We ran PBEsol on Mo2RhPt [Pmm2] and found that its density of states within about 0.4 eV of the Fermi level is 0.630 states/eV per atom.

When a neutral Au_{i} center in Mg3Au12In [P4/mmm] (32-atom cell) is calculated with BLYP, the density of states within about 0.4 eV of the Fermi level is 0.282 states/eV per atom.

We ran HSE06 on a neutral V_{Zr} center in Hf2ZrC3 [P-3m1] (36-atom cell) and found that its density of states within about 0.4 eV of the Fermi level is 0.240 states/eV per atom.

When Ge substituting for Ga in Y2IrGa3 [P63/mmc] (1 in 18) is calculated with HISS, the density of states within about 0.4 eV of the Fermi level is 0.367 states/eV per atom.

When an In_{Ag} center (site 3 of 3) in Ag2Cu [C2/m] (1 in 24) is calculated with HSE06, the density of states within about 0.4 eV of the Fermi level is 0.230 states/eV per atom.

When a Cd_{Ga} center in TlSe-type In0.5Ga0.5Se (1 in 8) is calculated with TASK, the density of states within about 0.4 eV of the Fermi level is 0.203 states/eV per atom.

When a neutral V_{Ni} center in NiCuSn2 [Pmma] (32-atom cell) is calculated with HSE06, the density of states within about 0.4 eV of the Fermi level is 0.360 states/eV per atom.

When S substituting for Se (site 7 of 7) in Pt3ZrTeSe7 [P3m1] (1 in 21) is calculated with HSE06+D3(BJ) (remark: doubtful: the average over energy may be far from the value at the Fermi level itself, and can even change the other way), the density of states within about 0.4 eV of the Fermi level is 0.181 states/eV per atom.